Q: What does r²SCAN on r²SCAN+rVV10 geometries give for a surface Si atom (bonded to 3 N, and to Co of the adsorbate; 0.2 Å below the adsorbate-free surface's top heavy atom) beside intact adsorbed dicobalt hexacarbonyl tert-butylacetylene on clean β-Si3N4(0001) surface (surface coverage 0.67 nm⁻²) (remark: the surface is metastable, as it has a lower form; partly dissociated, with a bond stretched by over 18%; at best metastable, as a reacted form is lower; a bond of the surface opens)?
A: The Bader charge on Si in the ground state is 2.33 e and the q_Bader(Si) with the core hole (hole charge included) is 2.02 e.

Task: estimate the r²SCAN+rVV10 result for the reaction O-W(NtBu)2(NMe2)* + OH → O-W(NtBu)2(OH)* + NMe2 (ligand's substitution by a radical; following O-H* + W(NtBu)2(NMe2)2 → O-W(NtBu)2(NMe2)* + HNMe2; the grafted W is bonded to one O of the surface) on hydroxylated (101) surface of α-cristobalite SiO2, 4.9 OH nm⁻², all single silanols (A = 1.63 nm² per surface cell).
Answer: Bader charge of the reacting W atom at the transition state 2.65 e, Bader charge of the reacting N atom at the transition state -0.85 e and Bader charge of the reacting O atom at the transition state -1.16 e

Task: estimate the DD-r²SCAN result for the Cl_{C}-Ga_{Si} associate in 4H-SiC (lowest-energy configuration for each charge state) (remark: its two charges lie on unlike sites or axes; not checked against measurements).
Answer: (2+/+) double donor level above the valence band 2.27 eV, dε(+2/+1)/dP, referenced to the VBM 8 meV/GPa and pressure dependence of the (+2/+1) level depth below E_C, d(E_C − E_T)/dP -5 meV/GPa

Task: estimate the r²SCAN result for a Zn atom (bonded to 4 O; 3.16 Å from the defect) at an O vacancy (charge 0; the missing O was bonded to 1 In and 2 Ga; nearest metals Ga at 1.6 Å, Ga at 1.8 Å, In at 2.5 Å, Ga at 3.0 Å and Zn at 3.2 Å) in amorphous In-Ga-Zn oxide (In:Ga:Zn = 1:3:2) (remark: such values missed their lab check; a learned potential made the glass).
Answer: ⁶⁷Zn quadrupolar coupling constant C_Q 14.4 MHz and electric-field-gradient (EFG) asymmetry η 0.31

Q: What does RPBE-D3//r²SCAN+rVV10 give for HCOOH adsorbed on hydroxylated monoclinic HfO2(001), with 7.6 bridging OH per nm² (coverage 0.95 per nm², intact) (remark: not checked against measurements; at best metastable, as a reacted form is lower in r2SCAN+rVV10)?
A: The adsorbate binding energy E_b (more negative = stronger binding) is -0.93 eV.

Task: estimate the PBE0-D3(BJ)/SMD//B3LYP-D4 result for the aqueous reaction S(O)2(OH)(OOH) + GeH4 → H2SO4 + GeH3(OH) (undissociated molecules at 1 mol/L in pure water, no explicit solvent) (remark: checked against only a few measurements).
Answer: reaction free energy at 25 °C -373.1 kJ/mol

Task: estimate the HSE06-D3(BJ)//r²SCAN+rVV10 result for the reaction GeH3SiH3(g) + H* → GeH3* + SiH4(g) (exchange with a surface group; the molecule's Ge atom gives one of its own H atoms to the leaving group, and takes the surface's) at a surface Si atom on H-covered Si(110) (1.25 nm² cell) (remark: its k-points omit Γ, so the gap may be too wide).
Answer: calculated energy gap of the unreacted thin slab including surface states 2.51 eV, vacuum-referenced highest occupied level of the unreacted slab -5.53 eV, vacuum-aligned lowest empty level of the slab before the surface reaction -3.02 eV, calculated E_LUMO − E_HOMO of the thin slab after the step (surface states counted, any volatile product removed) 2.49 eV, energy of the slab's highest occupied state with respect to vacuum after reaction and desorption of any gaseous byproduct -5.56 eV and position of the reacted slab's lowest empty electronic state relative to E_vac after release of any product gas -3.06 eV

Task: estimate the r²SCAN result for cleavage on the (111) plane of AlN in F-43m (cut between atomic planes 1.89 Å apart, with Al outermost on one side and N on the other) (remark: on a k-mesh that may miss the band edges).
Answer: calculated band gap at a rigid opening of 0.15 Å 3.58 eV, calculated band gap at a rigid opening of 0.3 Å 3.04 eV, calculated band gap at a rigid opening of 0.45 Å 2.51 eV, calculated band gap at a rigid opening of 0.6 Å 2.01 eV, calculated band gap at a rigid opening of 0.8 Å 1.44 eV and calculated band gap at a rigid opening of 1.05 Å 0.91 eV

Task: estimate the GGA-PBEsol result for a 5-atom Re cluster on bare β-Mo2N(001) (no reaction with the surface) (remark: the same calculation in r2SCAN+rVV10 missed its lab check; rests on an intact structure that is metastable against reacting with the surface).
Answer: energy of the heaped or upright form relative to the flat-lying form -1.04 eV

Q: What does LAK on r²SCAN geometries give for an O atom (bonded to 1 In and 2 Ga; 3.92 Å from the defect) at an O vacancy holding one H (charge -1; as H on metal; the missing O was bonded to 1 In and 3 Ga; nearest metals In at 1.5 Å, Ga at 1.7 Å, Ga at 2.1 Å, Ga at 2.7 Å and Ga at 3.0 Å) in amorphous In-Ga mixed oxide with a molar In-to-Ga ratio of 1:1 (remark: such values missed their lab check; a learned potential made the glass; metals trap two of the electrons, and in HSE06 such forms are almost never as stable as charge +1; includes a lasting rearrangement of the glass; the sign means little, as η is near 1)?
A: The nuclear quadrupole coupling constant C_Q of ¹⁷O is 4.06 MHz.

Task: estimate the rev-vdW-DF2 result for the band of the bend of OH bonded to Ga (the lower in wavenumber of 2 such; one mode per cell) at the reacting site before the step O-H* + SiMe3(NMe2) → O-SiMe3* + HNMe2 on a-InGaZnO4 (6.9 OH/nm²) (in-plane cell area of 1.2 nm²) (remark: such values missed their lab check in r2SCAN+rVV10; one small patch, and a learned potential made the glass).
Answer: harmonic frequency 841 cm^-1

Task: estimate the HSE06 on r²SCAN geometries result for an O atom (bonded to 3 In and 1 Zn; 3.71 Å from the defect) at an O vacancy holding two H (charge 0; as two H on metals; the missing O was bonded to 3 In and 1 Zn; nearest metals In at 2.0 Å, Zn at 2.1 Å, In at 2.2 Å, In at 2.3 Å and Zn at 3.6 Å) in amorphous In-Ga-Zn oxide (In:Ga:Zn = 2:1:2) (remark: such values missed their lab check; a learned potential made the glass).
Answer: nuclear quadrupole coupling constant C_Q of ¹⁷O 2.22 MHz